Calculated properties

Within r²SCAN, CaCoRuAs2 in I-4m2, #119 is found to have a mean Bader charge (Ca) of 1.45 e, a mean Bader charge (Co) of 0.06 e, a mean Bader charge (Ru) of -0.29 e and a mean Bader charge (As) of -0.61 e. Within r²SCAN+U, Fe2WO6 in Pnnm, #58 is found to have a mean Bader charge (Fe) of 1.96 e, a mean Bader charge (W) of 3.22 e and a mean Bader charge (O) of -1.19 e.